DFT results

According to PBEsol + defect scattering theory, orthorhombic zirconium monosilicide (Cmcm) (remark: not checked against measurements; may not be converged with the cell's size) has an off-stoichiometry residual resistivity coefficient per at.% Zr excess, for Zr-rich material with V_Si vacancies at low defect concentration of 69.4 uOhm cm.